DFT results

Task: estimate the HISS result for V_O with added H near the a-SiO$_{2}$/a-InGaZnO$_{4}$ interface (model 2) (at a depth of 5.7 Å in amorphous SiO$_{2}$ from interface 2) (remark: one site in one model; the passivant doesn't stay bonded at the defect; its depth differs with its charge; the same calculation in HSE06 missed its lab check).
Answer: transition level above valence band of amorphous InGaZnO4 (+3/+1) 2.23 eV